Calculated properties

a Σ5 twist (100) grain boundary in Cu with C in hole 1 and C in hole 2 and S for its roomy atom was studied in r2SCAN (our DFT code, relaxing), where its mean segregation energy ΔE_seg per point defect equals -0.734 eV, its grain boundary energy (GBE) equals -0.242 J m⁻² and its grain boundary expansion equals 1.02 Å.

Within r2SCAN, the Rh Σ3(112) GB with S (site 1) and Cl (site 3) interstitials is found to have a mean segregation energy ΔE_seg per point defect of -1.34 eV, a grain boundary energy (GBE) of -1.47 J m⁻², a grain boundary expansion of 2.70 Å and a specific GB resistivity γ of 1.127 fΩ m².

a (20-21) grain boundary in ruthenium with oxygen occupying interstitial position 1 was studied in PET-MAD (a learned potential), where its mean segregation energy ΔE_seg per point defect equals -1.10 eV, its grain boundary energy (GBE) equals 0.0908 J m⁻² and its grain boundary expansion equals 0.366 Å.

a Σ5(310) grain boundary in Cu with S in hole 1 was studied in r2SCAN (VASP, on a learned potential's structure, coarse mesh), where its mean segregation energy ΔE_seg per point defect equals -0.716 eV and its grain boundary energy (GBE) equals 0.402 J m⁻².

a Σ11(332) Mo GB with C inserted interstitially at position 1 was studied in r2SCAN, where its mean segregation energy ΔE_seg per point defect equals -2.21 eV, its grain boundary energy (GBE) equals 0.425 J m⁻², its grain boundary expansion equals 0.407 Å and its specific GB resistivity γ equals 0.9809 fΩ m².

a (20-23) grain boundary in Ru with S in hole 1 and C in hole 3 was studied in PET-MAD (a learned potential), where its mean segregation energy ΔE_seg per point defect equals -0.98 eV, its grain boundary energy (GBE) equals 0.481 J m⁻² and its grain boundary expansion equals 0.664 Å.

the W Σ3(112) GB with two H interstitials (sites 1 and 3) was studied in PET-MAD (a learned potential), where its mean segregation energy ΔE_seg per point defect equals -0.554 eV and its grain boundary expansion equals 0.357 Å.

the Σ11(332) Cu GB co-doped with S at the small-volume substitutional site and O at interstitial position 2 was studied in PET-MAD (a learned potential), where its mean segregation energy ΔE_seg per point defect equals -0.341 eV, its grain boundary energy (GBE) equals 0.404 J m⁻² and its grain boundary expansion equals 0.962 Å.